Computed values

ωB97X-D3(BJ) run on gas-phase reaction MoCl4 + CH3SH → Mo(CH3S)Cl3 + HCl finished: length of the newly formed Mo–S bond in the first product = 2.24 angstrom, Mo–S Mayer bond order in the first product (new bond) = 1.32, q_Hirshfeld(Mo) in product 1 = 0.56 e, d(H–Cl) of the new bond in the second product = 1.28 angstrom, Mayer bond order (MBO) of the newly formed H–Cl bond in the second product = 0.99